Calculated properties

| Compound | Symmetry | System | Method | Result |
|---|---|---|---|---|
| AlH4KO14P4 | P-1, triclinic | neutral vacancy on the H sublattice, Wyckoff 2i, x = 0.31, y = 1.0, z = 0.62, hydrogen-rich growth | r2SCAN+rVV10 | energy of formation with atoms fixed at their unrelaxed positions 3.24 eV; net magnetic moment change Δμ 1 μB |
| Li8Nb7O24Ta | R3, rhombohedral | neutral vacancy on the O sublattice, O-rich growth, Wyckoff site 9b at x = 0.02, y = 0.17, z = 0.22 | r²SCAN | energy of formation with atoms fixed at their unrelaxed positions 6.61 eV; net magnetic moment change Δμ 0.0 μB |
| HgSe3Zn2 | Cc, monoclinic | neutral vacancy on the Se sublattice, Wyckoff position 4a at (0.14, 0.09, 0.4), Se-rich limit | r2SCAN+rVV10 | energy of formation with atoms fixed at their unrelaxed positions 3.53 eV; net magnetic moment change Δμ 0.0 μB |
| Gd3O12Y5 | P1, triclinic | neutral vacancy on the Y sublattice, Wyckoff position 1a at (0.97, 0.18, 0.72), Y-rich limit | r²SCAN | energy of formation with atoms fixed at their unrelaxed positions 15.52 eV; net magnetic moment change Δμ -1 μB |
| Ta2Te | P4/nmm | neutral Te vacancy, Te-rich | r2SCAN+rVV10 | energy of formation with atoms fixed at their unrelaxed positions 2.10 eV; net magnetic moment change Δμ 0.0 μB |
| Ba3In2O11Zn5 | F-43m, cubic | neutral vacancy on the Zn sublattice, 16e (0.42, 0.42, 0.42), Zn-rich environment | r²SCAN | energy of formation with atoms fixed at their unrelaxed positions 6.07 eV; net magnetic moment change Δμ 2 μB |
| Co2Ge2Lu | I4/mmm, tetragonal | neutral vacancy on the Co sublattice, Co-rich | r²SCAN | energy of formation with atoms fixed at their unrelaxed positions 1.05 eV; net magnetic moment change Δμ 0.8 μB |
| BaGe4O9 | P321 | neutral Ba vacancy, Ba-rich | r²SCAN | energy of formation with atoms fixed at their unrelaxed positions 12.88 eV; net magnetic moment change Δμ 2 μB |
| Ba2N3Ta | C2/c, monoclinic | neutral vacancy on the N sublattice, at (0.19, 0.34, 0.37), Wyckoff 8f, μ_N at the N-rich limit | r²SCAN | energy of formation with atoms fixed at their unrelaxed positions 4.06 eV; net magnetic moment change Δμ 1 μB |
| NiS6Ti3 | P-31c, trigonal | neutral vacancy on the Ni sublattice, Ni-rich | r²SCAN | energy of formation with atoms fixed at their unrelaxed positions 0.58 eV; net magnetic moment change Δμ -0.2 μB |
| B2 RuAl | Pm-3m | neutral Al vacancy, Al-rich | r²SCAN | energy of formation with atoms fixed at their unrelaxed positions 4.94 eV |
| CaPtAl | Pnma | neutral Al vacancy, Al-rich | r²SCAN | energy of formation with atoms fixed at their unrelaxed positions 2.32 eV; net magnetic moment change Δμ 0.0 μB |
| Cd4HgSe5 | R3m, rhombohedral | neutral vacancy on the Cd sublattice, Wyckoff position 3a at (0, 0, 0.4), Cd-rich limit | r2SCAN+rVV10 | energy of formation with atoms fixed at their unrelaxed positions 3.82 eV; net magnetic moment change Δμ 0.0 μB |
| MnNb3Se6 | P6322 | neutral Mn vacancy, Mn-rich | r²SCAN | energy of formation with atoms fixed at their unrelaxed positions 1.49 eV; net magnetic moment change Δμ -6.5 μB |
| NiPTi | Pnma, orthorhombic | neutral vacancy on the Ni sublattice, Ni-rich | r²SCAN | energy of formation with atoms fixed at their unrelaxed positions 1.27 eV; net magnetic moment change Δμ 0.0 μB |
| Li4GeO4 (lithium orthogermanate) | Cmcm, orthorhombic | neutral vacancy on the O sublattice, Wyckoff site 8g, x = 0.2, y = 0.54, z = 0.25, oxygen-rich environment | r²SCAN | energy of formation with atoms fixed at their unrelaxed positions 5.31 eV; net magnetic moment change Δμ 0.0 μB |
| Ag2Sr3Zn9 | Immm, orthorhombic | neutral vacancy on the Zn sublattice, Wyck. 8l, x/a = 0, y/b = 0.29, z/c = 0.13, Zn-rich chemical potential limit | r²SCAN | energy of formation with atoms fixed at their unrelaxed positions 0.96 eV; net magnetic moment change Δμ 0.0 μB |
| YTe3 (yttrium tritelluride) | Cmcm, orthorhombic | neutral vacancy on the Te sublattice, Te-rich growth conditions, 4c site at fractional coordinates (0, 0.93, 0.25) | r2SCAN+rVV10 | energy of formation with atoms fixed at their unrelaxed positions 0.74 eV |
| BaSn2Zn2 | P4/nmm, tetragonal | neutral vacancy on the Zn sublattice, Wyckoff position 2a at (0.75, 0.25, 0), Zn-rich limit | r²SCAN | energy of formation with atoms fixed at their unrelaxed positions 0.81 eV |
| AlB4BiGa2O12 | C2, monoclinic | neutral vacancy on the O sublattice, O-rich growth conditions, 4c site at fractional coordinates (0.09, 0.88, 0.37) | r²SCAN | energy of formation with atoms fixed at their unrelaxed positions 6.23 eV; net magnetic moment change Δμ 0.0 μB |
| chalcopyrite BCuS2 | - | neutral vacancy on the B sublattice, B-rich | r²SCAN | energy of formation with atoms fixed at their unrelaxed positions 2.67 eV |
| BaSe3Ta | P6_3/mmc, hexagonal | neutral vacancy on the Se sublattice, Se-rich | r2SCAN+rVV10 | energy of formation with atoms fixed at their unrelaxed positions 3.42 eV; net magnetic moment change Δμ 0.0 μB |
| α-zinc molybdate | - | neutral vacancy on the O sublattice, Wyckoff 2i, x = 0.26, y = 0.87, z = 0.76, oxygen-rich growth | r²SCAN | energy of formation with atoms fixed at their unrelaxed positions 5.26 eV; net magnetic moment change Δμ 0.0 μB |
| AgAl3As2Se2 | P-4m2, tetragonal | neutral vacancy on the Se sublattice, Se-rich | r²SCAN | energy of formation with atoms fixed at their unrelaxed positions 4.18 eV; net magnetic moment change Δμ 0.0 μB |
| O3Sr2Zn | Pnma, orthorhombic | neutral vacancy on the Zn sublattice, Zn-rich | r²SCAN | energy of formation with atoms fixed at their unrelaxed positions 5.81 eV |
| CaCu3Ir4O12 | Im-3, cubic | neutral vacancy on the O sublattice, O-rich | r²SCAN | energy of formation with atoms fixed at their unrelaxed positions 3.65 eV; net magnetic moment change Δμ 0.0 μB |
| O6ScY3 | R-3, rhombohedral | neutral vacancy on the O sublattice, at (0.03, 0.21, 0.4), Wyckoff 18f, μ_O at the O-rich limit | r²SCAN | energy of formation with atoms fixed at their unrelaxed positions 7.08 eV; net magnetic moment change Δμ 0.0 μB |
| B5Y2 | P2_1/c, monoclinic | neutral vacancy on the B sublattice, 4e (0.31, 0.5, 0.96), B-rich environment | r²SCAN | energy of formation with atoms fixed at their unrelaxed positions 3.07 eV |
| BaGe2P2 | P4_2mc, tetragonal | neutral vacancy on the Ba sublattice, Wyckoff position 2a at (0, 0, 0), Ba-rich limit | r²SCAN | energy of formation with atoms fixed at their unrelaxed positions 4.58 eV; net magnetic moment change Δμ 0.0 μB |
| B6RuTb2 | Pbam, orthorhombic | neutral vacancy on the Ru sublattice, Ru-rich | r²SCAN | energy of formation with atoms fixed at their unrelaxed positions 3.82 eV; change in total magnetization ΔM (4f moments not counted) 0.0 μB |
| Bi4GeTe7 | P-3m1, trigonal | neutral vacancy on the Bi sublattice, 2d site at (1/3, 2/3, 0.15), Bi-rich limit | r2SCAN+rVV10 | energy of formation with atoms fixed at their unrelaxed positions 2.68 eV |
| cubic CaMn7O12 | - | neutral vacancy on the Ca sublattice, Ca-rich | r2SCAN+U | energy of formation with atoms fixed at their unrelaxed positions 7.96 eV; net magnetic moment change Δμ -2 μB |